First-principles data

compound, symmetry, method, result
Na3As-type Na₃Sb, -, r2SCAN+rVV10, mean Bader atomic volume of sodium 12.0 Å3; mean Bader atomic volume of antimony 78.9 Å3
BaMgMnF7, P21/c, r2SCAN+U, 5p orbital population per Ba atom (occupied states) 6.0; mean energy of the filled barium 5p states measured from the valence band edge -10.15 eV; 3d orbital population per Mn atom (occupied states) 4.7; mean energy of the filled manganese 3d states measured from the valence band edge -3.70 eV; 2p orbital population per F atom (occupied states) 5.7; mean energy of the filled fluorine 2p states measured from the valence band edge -3.44 eV
CaTaNb₂O₈, Cmmm, r²SCAN, net magnetic moment μ 0.08 μB/atom
Mg₃Cu₇Si₄, C2/m, r²SCAN, mean net atomic charge of Mg from Bader analysis 1.64 e; mean net atomic charge of Cu from Bader analysis -0.42 e; mean net atomic charge of Si from Bader analysis -0.49 e
LiAgAl₂Se₄, I4̄, r2SCAN + SOC, magnitude of the valence-band spin splitting 15 meV; conduction-band spin splitting Δc 0.00 meV
Y₂UO₆, Immm, r2SCAN shifted to the HSE06 gap, direct optical absorption onset E_onset at 1 μm⁻¹ 3.85 eV; calculated onset energy in excess of the band gap Eg 0.75 eV; direct optical absorption onset E_onset at 10 μm⁻¹ 4.06 eV; optical absorption coefficient for vertical transitions at a wavelength of 589 nm 0.00 per μm; limiting efficiency of a 0.5-micrometre-thick solar cell based on the direct absorption spectrum 0.7 %
CsAuSiSe₃, C2/m, r2SCAN+rVV10, calculated smallest valence-to-conduction band separation at the same k-point 1.95 eV; calculated band gap with SOC 1.76 eV
Rh₃PdPt₁₂, P4/mmm, r²SCAN, smallest platinum–platinum separation d_min 2.76 Å; NN Rh–Pt separation 2.76 Å; NN Pd–Pt separation 2.77 Å